Simulation summary

ordered MgSe0.5Te0.5 (P4/mmm) by PBEsol → shear modulus (Hill average) 37.26 GPa, Young's modulus (Hill average) 91.65 GPa, energy relative to the P3m1 structure 7.86 meV/atom, Poisson's ratio (Hill average) 0.230, longitudinal speed of sound in a polycrystal 4.815 km/s
Cr3Mo2WB6 (C2) by MACE-MPA-0 (machine-learned potential) → shear modulus (Hill average) 209.0 GPa, Young's modulus (Hill average) 511.8 GPa, Poisson's ratio (Hill average) 0.224, longitudinal speed of sound in a polycrystal 8.157 km/s, transverse speed of sound in a polycrystal 4.863 km/s, elastic Debye temperature 761.0 K
ordered Mg0.2Cd0.2Hg0.6S (R3m) by PBEsol → shear modulus (Hill average) 16.42 GPa, Young's modulus (Hill average) 45.13 GPa, elastic constant C11 88.84 GPa, elastic constant C12 49.69 GPa, elastic constant C13 42.49 GPa
ordered Sn0.2Si0.3Ge0.5 (R3m) by LDA → shear modulus (Hill average) 46.24 GPa, Young's modulus (Hill average) 113.6 GPa, elastic constant C11 132.6 GPa, elastic constant C12 39.70 GPa, elastic constant C13 32.69 GPa, elastic constant C33 153.3 GPa
GaAl2P2Sb (I-4m2) by PET-MAD-S 1.6+D3(BJ) (machine-learned potential) → shear modulus (Hill average) 38.65 GPa, Young's modulus (Hill average) 97.95 GPa, elastic constant C11 123.4 GPa, elastic constant C12 30.79 GPa, elastic constant C13 53.59 GPa, elastic constant C33 108.5 GPa
ZrSi2CGe2 (Imm2) by PBEsol → shear modulus (Hill average) 24.79 GPa, Young's modulus (Hill average) 68.51 GPa, Poisson's ratio (Hill average) 0.382, longitudinal speed of sound in a polycrystal 5.322 km/s, transverse speed of sound in a polycrystal 2.329 km/s, elastic Debye temperature 296.3 K
FeNi4 (I4/m) by SevenNet-0 (machine-learned potential) → shear modulus (Hill average) 59.43 GPa, Young's modulus (Hill average) 160.2 GPa, Poisson's ratio (Hill average) 0.348, longitudinal speed of sound in a polycrystal 5.372 km/s, transverse speed of sound in a polycrystal 2.593 km/s, elastic Debye temperature 391.1 K
La3ZnGa2 (P4/mmm) by PET-MAD-S 1.6 (machine-learned potential) → shear modulus (Hill average) 12.27 GPa, Young's modulus (Hill average) 33.90 GPa, elastic constant C11 52.84 GPa, elastic constant C12 43.42 GPa, elastic constant C13 44.17 GPa, elastic constant C33 59.55 GPa
RbRhSe2 (R3m) by PET-OMAD-S (machine-learned potential) → shear modulus (Hill average) 28.36 GPa, Young's modulus (Hill average) 73.14 GPa, elastic constant C11 106.7 GPa, elastic constant C12 43.60 GPa, elastic constant C13 36.13 GPa, elastic constant C33 82.49 GPa
TiVZn4 (P4/mmm) by MACE-MPA-0 (machine-learned potential) → shear modulus (Hill average) 44.69 GPa, Young's modulus (Hill average) 117.0 GPa, elastic constant C11 158.7 GPa, elastic constant C12 56.61 GPa, elastic constant C13 93.75 GPa, elastic constant C33 116.9 GPa
Sr4P2HBr (R-3m) by PBEsol → shear modulus (Hill average) 18.38 GPa, Young's modulus (Hill average) 45.41 GPa, elastic constant C11 64.97 GPa, elastic constant C12 23.30 GPa, elastic constant C13 18.60 GPa
monoclinic NiP2 by PBEsol → shear modulus (Hill average) 71.69 GPa, Young's modulus (Hill average) 179.7 GPa, Poisson's ratio (Hill average) 0.253, longitudinal speed of sound in a polycrystal 6.794 km/s, transverse speed of sound in a polycrystal 3.905 km/s
SrMg5P4 (P-3m1) by SevenNet-0+D3(BJ) (machine-learned potential) → shear modulus (Hill average) 29.96 GPa, Young's modulus (Hill average) 77.68 GPa, elastic constant C11 104.1 GPa, elastic constant C12 50.14 GPa, elastic constant C13 41.83 GPa, elastic constant C33 98.07 GPa
PbSi5 (Imm2) by r2SCAN → shear modulus (Hill average) 53.67 GPa, Young's modulus (Hill average) 131.2 GPa, Poisson's ratio (Hill average) 0.223, longitudinal speed of sound in a polycrystal 5.961 km/s, transverse speed of sound in a polycrystal 3.560 km/s, elastic Debye temperature 414.2 K
ordered In1.5Al0.5AsBi (P3m1) by PBEsol → shear modulus (Hill average) 16.91 GPa, Young's modulus (Hill average) 45.05 GPa, elastic constant C11 65.93 GPa, elastic constant C12 34.05 GPa, elastic constant C13 29.47 GPa, elastic constant C33 85.68 GPa
Al4NP3 (P3m1) by GFN1-xTB (tight binding) → shear modulus (Hill average) 32.36 GPa, Young's modulus (Hill average) 84.52 GPa, elastic constant C11 119.7 GPa, elastic constant C12 58.40 GPa, elastic constant C13 40.22 GPa, elastic constant C33 136.0 GPa